DFT results

compound, symmetry, theory, remark, result, measured
RbGeH3, #62, r2SCAN+rVV10, -, calculated band gap E_g 2.9 eV, -
Cs2Mg(CO3)2, #166, r2SCAN+rVV10, -, average volume per atom 15 Å^3/atom, -
Ba3VO5, #140, r2SCAN+U, the magnetic order is undecided, magnetization M 0.0 μ_B/atom, -
Ag2MnSnS4, #31, r2SCAN, -, calculated min. direct gap 0.88 eV, -
rocksalt ScSe, #225, PBE, -, magnetization M 0.0 μ_B/atom, -
RhCu2, #164, PBEsol, -, formation enthalpy 0.0 eV atom⁻¹, -
NiP, #225, PBE, -, ρ 4.56 g/cm^3; energy relative to competing phases 270 meV per atom; E_coh 4.32 eV atom⁻¹; DOS at the Fermi level 0.43 per eV per atom, -
ZnTe, #216, an optimally tuned hybrid with spin-orbit coupling, -, calculated band gap E_g 2.3 eV, band gap 2.26 eV (298 K)
alpha-W2C, #164, r2SCAN+rVV10, -, formation enthalpy 0.1 eV atom⁻¹, formation enthalpy -26.4 kJ/mol (298 K)
Ac2CdTe4, Fd-3m, r2SCAN+rVV10, -, bulk elastic modulus 39 GPa, -
CsB2F7, C2, HSE06, -, average volume per atom 20 Å^3/atom, -
NaReO4, #82, HSE06, -, calculated min. direct gap 6.13 eV, -
U4ZrC3, #166, PBE, -, average volume per atom 15 Å^3/atom, -
Li2ZrV2O5, #2, r2SCAN, -, average volume per atom 10 Å^3/atom, -
KLiMoO4, P63, PBE, -, magnetization M 0.0 μ_B/atom, -
LaBO3, #221, r2SCAN, -, magnetization M 0.0 μ_B/atom, -